DFT results

Within DFT-LDA, P4V (001) (C2/m) (4.9-Å-thick slab) is found to have a vacuum work function of 5.43 eV.
Within r2SCAN meta-GGA, the (001) surface of Zr3Au2Zn4 (C2/m) (21.0 Å film) is found to have a surface energy per unit area of 1.44 J/m2.
V substituting for Zn in Cu2ZnGeTe4 (I-42m) (1 in 5) was studied in SevenNet-l3i5 (machine-learned potential), where its energy of substitution equals 0.92 eV.
Within HSE06 hybrid DFT, a (010) film of Bi2InSbTe6 (about 10 Å thick (on the ordered crystal's own axes), with V for the outermost Sb) is found to have a density of states within about 0.2 eV of the Fermi energy of 0.322 states/eV per atom, a spin polarization around the Fermi energy of -3.23 % and a maximum site-projected spin moment of 2.690 μ_B.